Computed values

MgTaN2 [P4/mmm] by r2SCAN meta-GGA → Ta 5d PDOS per atom integrated over occupied states 3.1, Ta 5d-band center vs. EF (occupied states) -5.08 eV, N 2p PDOS per atom integrated over occupied states 4.5, N 2p-band center vs. EF (occupied states) -5.16 eV
RhTaO4 [Cmmm] by r2SCAN meta-GGA → ΔHf -2.1 eV/atom